Within r2SCAN+rVV10, orthorhombic Y₄PBr₆ (space group Pbam, No. 55) is found to have a DOS at the Fermi level of 0.18 per eV per atom.

Within r²SCAN, orthorhombic AlLa₃Ge₃ (space group Imm2, No. 44) is found to have a DOS at the Fermi level of 0.46 per eV per atom.

hexagonal Ga₉Au₅Cs (space group P6₃/mmc, No. 194) was studied in r²SCAN, where its DOS at the Fermi level equals 0.34 per eV per atom.

Within r²SCAN, orthorhombic strontium monogermanide (space group Cmcm, No. 63) is found to have a DOS at the Fermi level of 0.37 per eV per atom.